## amorphous Ta2O5 surface with an OH density of 4.7 nm⁻², reaction O-H* + MoOF4 → O-MoOF3* + HF, 1.27 nm² of surface per supercell
HSE06-D3(BJ)//r2SCAN+rVV10 results
remark: not checked against measurements; one patch of a glass that a learned potential made; the slab has a lower form
reaction energy (from the separated reactants to the adsorbed products): -1.99 eV
reaction energy (from the separated reactants to the separated products): -1.28 eV
desorption energy of the gaseous product: 0.71 eV

## the gas-phase ion-pair formation e⁻ + HfCl3(OiPr) → HfCl3⁻ + OiPr⁺ (rearranged) + e⁻
r2SCAN-D4//ωB97X-D3(BJ) results
remark: not checked against measurements
thermochemical threshold energy at 0 K: 9.88 eV

## CO2 adsorbed on Mo(110), with half a layer of O in threefold hollows (2×1), coverage 0.89 per nm², intact
rev-vdW-DF2 results
remark: not checked against measurements
adsorption energy (negative if bound): -0.37 eV

## free pair of neutral tantalum and osmium atoms, Φ = V/V_C, with V_C the bare-nucleus Coulomb repulsion, lowest electronic state found
scalar-relativistic r2SCAN results
remark: not checked against measurements; lacks spin-orbit coupling, which matters here
screening function (1.8 Å apart): -8.23e-05
screening function (2 Å apart): -0.000141